| Compound | Space group | Case | Theory | Remark | Result |
|---|---|---|---|---|---|
| bare Ru(0001) | - | C atom (in C10H9Ru; bonded to H, 2 C and Ru; one of 7 alike) of reacted RuCp2 (split into C10H9Ru (on Ru) and H (on Ru)), coverage 0.99 per nm² | r²SCAN+rVV10 | other products may be lower | bond distance R(C–H) 1.08 Å; length of the shortest carbon–carbon bond 1.42 Å; largest bond length d(C–C) 1.45 Å; bond distance R(C–Ru) 2.24 Å; z − z(top heavy atom of the adsorbate-free surface) 2.7 Å |
| alpha-quartz silicon(IV) oxide | P3_221 | Ir on the Si site, charge +2, spin 1/2, about C2 symmetry, nucleus: O with 2 Si at 1.59 to 1.64 Å, 3.47 Å from the atom with the most spin, mean of 2 alike | hybrid DFT (HSE06) | - | smallest-magnitude principal value of the ¹⁷O hyperfine tensor 0.02 MHz; ¹⁷O HFC principal value Aii (second largest in magnitude) 0.16 MHz; largest-magnitude principal value of the ¹⁷O hyperfine tensor -2.48 MHz; core correction A1c to the ¹⁷O Fermi-contact hyperfine coupling 0.57 MHz |
| Al(CH3)Cl* dissociation into AlCl* and CH3* on Mo(321) | - | - | r²SCAN+rVV10//rev-vdW-DF2 | this method puts whole depositions too far uphill | ΔE of reaction with adsorbates at infinite separation -0.85 eV |
| the reaction SiHCl3* → SiHCl2* + Cl* on Si-terminated tetragonal MoSi2(112) | - | - | rev-vdW-DF2 | - | transition-state Cl–Si bond length for the bond being broken 2.26 Å; magnitude of the imaginary frequency at the transition state in the rigid-slab approximation 161 cm⁻¹; net Bader charge of the adsorbate at the transition state -0.29 e; ZPE(TS) − ZPE(reactant state) -0.06 eV |
| amorphous InGaZnO4 cooled from the melt at 270 K/ps | - | O atom (bonded to 2 In and 1 Ga; 2.60 Å from the defect) at an O vacancy holding one H (charge -1; as H on metal; the missing O was bonded to 2 In and 2 Ga; nearest metals Ga at 1.8 Å, Ga at 2.3 Å, In at 2.5 Å, Zn at 3.4 Å and In at 3.5 Å) | DFT (r2SCAN) | such values missed their lab check; a learned potential made the glass; the structure isn't a minimum in HSE06; it may ionize in a larger cell; metals trap two of the electrons, and in HSE06 such forms are almost never as stable as charge +1; includes a lasting rearrangement of the glass | ¹⁷O C_Q 4.33 MHz; electric-field-gradient (EFG) asymmetry η 0.86 |
| TiI4 on an a-HfO2 surface with an OH density of 6.7 nm⁻² | - | coverage 0.84 per nm², intact | ωB97M-V//r²SCAN+rVV10 | not checked against measurements; one small patch, and a learned potential made the glass | E_slab+ads − E_slab − E_ads,free -2.45 eV |
| AlN(10-10) fully covered with Al-OH and N-H groups (one OH per top Al, one H per top N) | - | Cl atom (no bond to the surface; accepting an H bond from N, accepting 2 H bonds from O) of reacted HCl (split into Cl (with no bond to the surface) and H (on O)), coverage 1.08 per nm² | r²SCAN ΔSCF on r²SCAN+rVV10 geometries | its lab check passed, but had no case like this; the surface is metastable, as it has a lower form; other products may be lower | binding energy Eb of the chlorine 2p3/2 level with respect to the vacuum level of the surface without adsorbates (calibrated to one measured line) 202.61 eV |
| the gas-phase dissociative electron attachment e⁻ + InCl3(OH2) → InCl2(OH2)⁻ + Cl | - | - | CCSD(T)//ωB97X-D3(BJ) | not checked against measurements | 0 K thermochemical limit for the reaction 0.65 eV |